Calculated properties

compound  case  functional  remark  result
bare W(110) surface  reaction HfCp(NMe2)3 → C11H22HfN3* + H* (by C-H scission; HfCp(NMe2)3 = (cyclopentadienyl)tris(dimethylamido)hafnium) at a full inhibitor layer of butyl(dimethylamino)dimethylsilane (bound by SiMe2(nBu)(NMe2) → SiC8H20N* + ½ H2; 2.0 per nm²), less one molecule per cell,, 1.48 nm² surface unit cell, gas-phase pressure of 10 Pa  transition-state theory on optB88-vdW//r2SCAN+rVV10  not checked against measurements; from a constrained structure, not a true saddle; the top may be a constrained point on the way into the layer; with estimated vibrations  Arrhenius activation energy at 250 °C, relative to the adsorbed state 0.27 eV; decadic logarithm of the rate coefficient in s⁻¹ for reaction out of the adsorbed state at 250 °C 9.5; common logarithm of the rate coefficient for the reverse process (per second) at 250 °C 5.7; log10 of the reactive uptake coefficient at 250 °C -2.3
OH-terminated amorphous SiO2 (4.1 OH nm⁻²)  reaction O-H* + Ru(EtCp)(dmpd) → O-Ru(EtCp)* + Hdmpd (Ru(EtCp)(dmpd) = (2,4-dimethylpentadienyl)(ethylcyclopentadienyl)ruthenium) at a full inhibitor layer of (dimethylamino)trimethylsilane (bound by SiMe3(NMe2) + H* → SiC3H9* + C2H7N; 2.8 per nm²), less one molecule per cell,, 1.45 nm² surface unit cell, gas-phase pressure of 10 Pa  transition-state theory on rev-vdW-DF2//r2SCAN+rVV10  not checked against measurements; from a constrained structure, not a true saddle; one patch of a glass that a learned potential made; the slab has a lower form; the top may be a constrained point on the way into the layer; with estimated vibrations  Arrhenius activation energy at 250 °C, relative to the adsorbed state 1.87 eV; decadic logarithm of the rate coefficient in s⁻¹ for reaction out of the adsorbed state at 250 °C -4.6; common logarithm of the rate coefficient for the reverse process (per second) at 250 °C 4.1; log10 of the reactive uptake coefficient at 250 °C -17.8
a-Si3N4 with 4.3 NH2/nm² and 4.3 NH/nm²  reaction [C5H7O2]* + MoO2Cl2 → Cl* + [C5H7O2]MoO2Cl at a full inhibitor layer of acetylacetone (enol) (bound by Hacac + NH2* → C5H7O2* + NH3; 3.4 per nm²), 1.16 nm² surface unit cell, gas-phase pressure of 10 Pa  transition-state theory on rev-vdW-DF2//r2SCAN+rVV10  not checked against measurements; a higher saddle may lie on the way; its edge-sharing tetrahedra may be unusually reactive; one patch of a glass that a learned potential made; the slab has a lower form; with estimated vibrations  Arrhenius activation energy at 400 °C, relative to the adsorbed state 3.41 eV; decadic logarithm of the rate coefficient in s⁻¹ for reaction out of the adsorbed state at 400 °C -12.3; common logarithm of the rate coefficient for the reverse process (per second) at 400 °C -5.0; log10 of the reactive uptake coefficient at 400 °C -24.4
Cu2O(100) with 5.6 bridging OH/nm² (model of native copper oxide)  reaction O-H* + MoCl5 → O-MoCl4* + HCl, 1.43 nm² surface unit cell, gas-phase pressure of 10 Pa  transition-state theory on rev-vdW-DF2//r2SCAN+rVV10  this method missed its lab check on sticking probabilities; a lower path may exist; an electron probably moves on adsorption; includes a rearrangement of the surface  Arrhenius activation energy at 250 °C, relative to the adsorbed state 0.25 eV; decadic logarithm of the rate coefficient in s⁻¹ for reaction out of the adsorbed state at 250 °C 11.1
bare Mo(110) surface  reaction MoO2(acac)2 → MoO(acac)2* + O* (MoO2(acac)2 = bis(acetylacetonato)dioxomolybdenum) at a full inhibitor layer of acetic acid (bound by AcOH → C2H3O* + O* + ½ H2; 3.9 per nm²), 1.54 nm² surface unit cell, gas-phase pressure of 10 Pa  transition-state theory on rev-vdW-DF2//r2SCAN+rVV10  not checked against measurements; with estimated vibrations  Arrhenius activation energy at 250 °C, relative to the adsorbed state 0.55 eV; decadic logarithm of the rate coefficient in s⁻¹ for reaction out of the adsorbed state at 250 °C 7.8; log10(r_fwd / s⁻¹) per site at 250 °C, reverse reaction neglected 4.1
bare TiN(100)  reaction Ru(dmbd)(CO)3 → Ru(dmbd)(CO)2* + CO* (Ru(dmbd)(CO)3 = tricarbonyl(2,3-dimethylbutadiene)ruthenium) at a full inhibitor layer of pyridine (bound by pyridine → C5H4N* + ½ H2; 4.5 per nm²), less one molecule per cell,, 1.78 nm² cell, gas at 10 Pa  transition-state theory on rev-vdW-DF2//r2SCAN+rVV10  not checked against measurements; its electronic state is in doubt; with estimated vibrations  Arrhenius activation energy at 250 °C, relative to the adsorbed state 1.53 eV; decadic logarithm of the rate coefficient in s⁻¹ for reaction out of the adsorbed state at 250 °C -3.0; log10(r_fwd / s⁻¹) per site at 250 °C, reverse reaction neglected -14.5
bare Cu(111) surface  reaction HfCl4 → HfCl3* + Cl* at a full inhibitor layer of pyridine (bound by pyridine → C5H4N* + ½ H2; 4.7 per nm²), less one molecule per cell,, 1.48 nm² surface unit cell, gas-phase pressure of 10 Pa  transition-state theory on optB88-vdW//r2SCAN+rVV10  not checked against measurements; from a constrained structure, not a true saddle; the inhibitors move aside, over an unknown barrier; the top may be a constrained point on the way into the layer; with estimated vibrations  Arrhenius activation energy at 250 °C, relative to the adsorbed state 0.19 eV; decadic logarithm of the rate coefficient in s⁻¹ for reaction out of the adsorbed state at 250 °C 11.7; log10(r_fwd / s⁻¹) per site at 250 °C, reverse reaction neglected 4.0
amorphous Al2O3 with 7.2 OH per nm²  reaction [C2H3O2]* + Ru(tmm)(CO)3 → [C2H3O2]Ru(tmm)(CO)2* + CO (Ru(tmm)(CO)3 = tricarbonyl(trimethylenemethane)ruthenium) at a full inhibitor layer of acetic acid (bound by AcOH + OH* → C2H3O2* + H2O; 5.4 per nm²), less one molecule per cell,, 1.11 nm² cell, gas at 10 Pa  transition-state theory on rev-vdW-DF2//r2SCAN+rVV10  not checked against measurements; an unconfirmed saddle; one patch of a glass that a learned potential made; the reference layer relaxed to a lower form; the slab has a lower form; with estimated vibrations  Arrhenius activation energy at 250 °C, relative to the adsorbed state 1.82 eV; decadic logarithm of the rate coefficient in s⁻¹ for reaction out of the adsorbed state at 250 °C -5.5; common logarithm of the rate coefficient for the reverse process (per second) at 250 °C 6.2; log10 of the reactive uptake coefficient at 250 °C -19.5
amorphous HfO2 with 6.7 OH per nm²  reaction [C5H13O2Si]* + HfCp(NMe2)3 → NMe2* + [C5H13O2Si]Hf(C5H5)(NMe2)2* (HfCp(NMe2)3 = (cyclopentadienyl)tris(dimethylamido)hafnium) at a full inhibitor layer of trimethoxy(propyl)silane (bound by Si(nPr)(OMe)3 + H* → SiC5H13O2* + CH4O; 2.5 per nm²), 1.19 nm² cell, gas at 10 Pa  transition-state theory on optB88-vdW//r2SCAN+rVV10  not checked against measurements; from a constrained structure, not a true saddle; one patch of a glass that a learned potential made; with estimated vibrations  Arrhenius activation energy at 250 °C, relative to the adsorbed state 3.09 eV; decadic logarithm of the rate coefficient in s⁻¹ for reaction out of the adsorbed state at 250 °C -21.7; log10 of the reactive uptake coefficient at 250 °C -33.0
bare Ru(0001) surface  reaction Hf(NMe2)4 → C8H23HfN4* + H* (by C-H scission; Hf(NMe2)4 = tetrakis(dimethylamido)hafnium) at a full inhibitor layer of (dimethylamino)trimethylsilane (bound by SiMe3(NMe2) → SiC5H14N* + ½ H2; 1.9 per nm²), 1.57 nm² surface unit cell, gas-phase pressure of 10 Pa  transition-state theory on optB88-vdW//r2SCAN+rVV10  not checked against measurements; the inhibitors move aside, over an unknown barrier; with estimated vibrations  Arrhenius activation energy at 250 °C, relative to the adsorbed state 0.96 eV; decadic logarithm of the rate coefficient in s⁻¹ for reaction out of the adsorbed state at 250 °C -0.7; common logarithm of the rate coefficient for the reverse process (per second) at 250 °C 7.9; log10 of the reactive uptake coefficient at 250 °C -12.6
amorphous TiO2 with 4.1 OH per nm²  reaction C4H9S* + H2 → BuSH + H* at a full inhibitor layer of butanethiol (bound by BuSH + OH* → C4H9S* + H2O; 2.7 per nm²), 1.46 nm² cell, gas at 10 Pa  transition-state theory on rev-vdW-DF2//r2SCAN+rVV10  r2SCAN+rVV10 missed its lab check on layers' densities and losses; one patch of a glass that a learned potential made  Arrhenius activation energy at 250 °C, relative to the adsorbed state 0.95 eV; decadic logarithm of the rate coefficient in s⁻¹ for reaction out of the adsorbed state at 250 °C 0.8; common logarithm of the rate coefficient for the reverse process (per second) at 250 °C 11.6; E_a,des of the gaseous product at 250 °C (Arrhenius) 0.84 eV; log10 k_des (k_des in s⁻¹) for the gaseous product at 250 °C 9.6; log10 of the reactive uptake coefficient at 250 °C -13.8
a-Si2N2O surface with 1.7 NH2 nm⁻², 3.4 OH nm⁻² and 3.4 NH nm⁻²  reaction O-H* + SiMe3(NMe2) → O-SiMe3* + HNMe2 (SiMe3(NMe2) = (dimethylamino)trimethylsilane), 1.18 nm² surface unit cell, gas-phase pressure of 10 Pa  transition-state theory on r2SCAN+rVV10  this method missed its lab check on sticking probabilities; its edge-sharing tetrahedra may be unusually reactive; one patch of a glass that a learned potential made; the slab has a lower form  Arrhenius activation energy at 250 °C, relative to the adsorbed state 0.56 eV; log10 of the first-order pre-exponential factor for reaction of the adsorbed species in s⁻¹ at 250 °C 11.4; decadic logarithm of the rate coefficient in s⁻¹ for reaction out of the adsorbed state at 250 °C 6.0; common logarithm of the rate coefficient for the reverse process (per second) at 250 °C -0.1; log10 of the reactive uptake coefficient at 250 °C -5.3